- adsorbate-free Cu(111), one impact of a neutral 5 eV F atom, launched straight down at a 0 K slab, toward a spot 0.1 Å from the highest Cu atom, on a line 0.10 Å from a top Cu and 1.36 Å from another Cu 2.1 Å below the top: r2SCAN molecular dynamics (remark: not checked against measurements; an atom too slow to escape was removed all the same; one trajectory, not a mean) final count N_broken of broken slab bonds 0.00
- wurtzite GaN alloyed with Sc at 50% of the cation sites, (0001) film, +1% biaxial strain, one Ga24Sc24N48 SQS: LDA (remark: not checked against measurements) vL along c at constant D 6.52 km/s
- vacancy-compensated, anion-doped Pca2₁ Hf0.5Zr0.5O2 with N on 9.38% of anion sites and 4.69% of O sites empty, no applied stress, one quasirandom Hf16Zr16O55N6 supercell, single-domain homogeneous reversal by way of the T phase (P4_2/nmc): r2SCAN+rVV10 (remark: not checked against measurements; a more distorted form of the stress-free polar phase is lower; the tetragonal structure is distorted; the reversed state isn't stable) Eb to reach the tetragonal phase 21.6 meV per formula unit
- adsorbate-free Ru(0001) surface, ordered monolayer of the alkyne C20H38 (R-C≡CH → RCC* + ½ H2, R = octadecyl), surface density 4.54 molecules per nm², 2 in each cell: optB88-vdW on rev-vdW-DF2 geometries (remark: not checked against measurements; noisy by about 0.05 eV) work function of the bare surface 5.32 eV
- 2H-aluminium nitride, Ca dopant on an Al site (Ca_Al), -1 charge state, excluding phonon scattering by free carriers, isotropic average: r2SCAN + T-matrix and Boltzmann transport (remark: this method missed its lab check on dopants that give free carriers; the defect's scattering is probably a little low) concentration of defects at which the phonon thermal conductivity at 300 K falls by 10% 4.6e+18 cm⁻³, concentration of defects at which the phonon thermal conductivity at 300 K falls by 50% 8.3e+19 cm⁻³
- gaseous PO2Cl⁺, doublet, cation of: chlorodioxophosphorus: ωB97X-D3(BJ) zero-point energy 0.242 eV
- OH-terminated amorphous SiO2 (4.1 OH nm⁻²), RuO4 adsorbed on a full inhibitor layer of acetic acid (bound by AcOH + OH* → C2H3O2* + H2O; 3.4 per nm²), less one molecule per cell,, 1.45 nm² supercell: transition-state theory on optB88-vdW//r2SCAN+rVV10 (remark: not checked against measurements; one patch of a glass that a learned potential made; the slab has a lower form; with estimated vibrations) Arrhenius activation energy for molecular desorption (250 °C) 0.45 eV, base-10 logarithm of the rate constant for desorption of the intact molecule in s⁻¹ at 150 °C 10.1, base-10 logarithm of the rate constant for desorption of the intact molecule in s⁻¹ at 250 °C 11.1, base-10 logarithm of the rate constant for desorption of the intact molecule in s⁻¹ at 350 °C 11.8
- H-terminated Si0.5Ge0.5(001)-(2×1) apart from the reaction site, pseudomorphically strained to Si (−2.0%), reaction SiHCl3(g) → SiHCl2* + Cl* (dissociative adsorption) at the two atoms of one dimer (bare Si and bare Si), 2.36 nm² surface cell: transition-state theory on HSE06-D3(BJ)//r2SCAN+rVV10 (remark: r2SCAN+rVV10 missed its lab check on barriers; one random arrangement of the alloy) lg(r/s⁻¹) per free surface site, gas → TS, 1 Torr, 400 °C 3.2, lg(r/s⁻¹) per free surface site, gas → TS, 1 Torr, 600 °C 2.8, lg(r/s⁻¹) per free surface site, gas → TS, 1 Torr, 800 °C 2.6, lg(r/s⁻¹) per free surface site, gas → TS, 1 Torr, 1000 °C 2.5, log10 of the surface reaction rate constant in s⁻¹, starting from the adsorbed state, at 400 °C 10.0, log10 of the surface reaction rate constant in s⁻¹, starting from the adsorbed state, at 600 °C 10.4